First-principles data

## β-Si3N4(0001) with 6.0 OH and 6.0 NH per nm², carrying the product of O-H* + Mo(NtBu)2(NMe2)2 → O-Mo(NtBu)2(NMe2)* + HNMe2, reaction Mo(NtBu)2(NMe2)* + H2 → MoH(NtBu)2* + HNMe2, 1.50 nm² cell, gas at 10 Pa
transition-state theory on rev-vdW-DF2//r2SCAN+rVV10 results
remark: not checked against measurements; the adsorbed and transition states count from slightly different forms of the surface; the precursor's own reaction is doubtful; the reference surface relaxed to a lower form; the slab has a lower form
log10 of the net rate per site in s⁻¹ at 150 °C, for this reaction in the absence of competing ones: -14.7
log10 of the net rate per site in s⁻¹ at 250 °C, for this reaction in the absence of competing ones: -11.4
log10 of the net rate per site in s⁻¹ at 350 °C, for this reaction in the absence of competing ones: -9.1
log10 of the net rate per site in s⁻¹ at 450 °C, for this reaction in the absence of competing ones: -7.5